Simulation summary

crystal	system	method	remark	result
baddeleyite-type HfO₂	pair made of Hf-site Sr and H at an interstitial site, net spin 0 μB at charge +1 and 1 μB at charge 0	DD-r²SCAN	one charge is never the lowest (negative U); such values missed their lab check	vertical photoluminescence energy for electron capture at charge +1 0.90 eV
pyrrole adsorbed on Si0.5Ge0.5(100)-(2×1), with one H on each dimer atom	coverage 0.82 per nm², intact	r²SCAN+rVV10	one random arrangement of the alloy	slab deformation energy 0.01 eV; adsorbate deformation energy 0.00 eV; adsorbate-surface interaction energy relative to the deformed fragments -0.33 eV; non-local van der Waals contribution to the adsorption energy -0.21 eV
Si(NH₂)₃-NH₂ + H₃PO₄ reaction in water (Si–N bond breaking, silicon nitride cluster model)	3 further explicit waters, etchant at 1 mol/L, associative path	ωB97M-V/C-PCM//B3LYP-D4	this method missed its lab check	ΔG_RC relative to isolated reactants (T = 25 °C) -1.5 kJ mol⁻¹; ΔG_TS1 referenced to the separate reactants (Si–O bond making and H transfer, T = 25 °C) 14.3 kJ mol⁻¹; Gibbs free energy of the first intermediate (adduct) relative to the separated reactants at 25 °C -74.6 kJ mol⁻¹; ΔG of the second intermediate vs. separated reactants (adduct, 25 °C) -73.8 kJ mol⁻¹; Gibbs free energy of TS2 (2 H transfers) relative to the separated reactants at 25 °C -30.3 kJ mol⁻¹; G(INT3, adduct) − G(separated reactants) at 25 °C -41.8 kJ mol⁻¹
substitutional fluorine impurity (F_O) in amorphous InGaZnO₄	at an O site originally bonded to Zn at 1.96 Å, In at 2.03 Å, In at 2.08 Å	DD-PBE0	a learned potential made the glass; not checked against measurements; one site in one model	energy of reaction of ½F₂ with the oxygen vacancy of charge 0 to give a filled site of charge +1 (Fermi level at the bottom of the conduction band, negative if energetically favourable) -3.36 eV; energy of reaction of ½F₂ with the oxygen vacancy of charge +2 to give a filled site of charge +1 (Fermi level at the bottom of the conduction band, negative if energetically favourable) -4.32 eV
atomic Cl on the Cu(111) surface	2.0 Cl atoms/nm², most stable site	BEEF-vdW on rescaled rev-vdW-DF2 geometries	the same calculation in rev-vdW-DF2 missed its lab check on pure metals	adsorption energy (Cl taken from gaseous HCl minus ½ H2, negative if exothermic) -0.99 eV
gaseous Cu(NH2)⁻	doublet, anion of: amidocopper	ωB97X-D3(BJ)	-	Cu–N distance 1.903 Å
reaction 12 Al(CH3)2Cl(g) + ScI3(g) → Al3Sc(s) + 6 Al(CH3)Cl2(g) + 3 AlI(g) + 18 CH3(g)	-	RPBE//rev-vdW-DF2	this method missed its lab check, putting depositions too far uphill	reaction energy from total electronic energies 34.74 eV; free energy of reaction, ΔG_r, at 200 °C and a partial pressure of 1 bar for each gas 24.55 eV; free energy of reaction, ΔG_r, at 300 °C and a partial pressure of 1 bar for each gas 22.77 eV; free energy of reaction, ΔG_r, at 400 °C and a partial pressure of 1 bar for each gas 21.01 eV
Si-terminated C54 TiSi₂(111) slab with In substituted at one Si site 3.1 Å below the surface	axes a < b < c	RPBE on rescaled rev-vdW-DF2 geometries	the same calculation in rev-vdW-DF2 missed its lab check on pure metals; the clean surface is partly reconstructed	formation energy of substitutional In at the Si site relative to InH₃(g) − 3/2 H₂(g) and Si(s) -0.08 eV; seg. energy (ref. like site at depth 4.4 Å, negative favors this site) -0.13 eV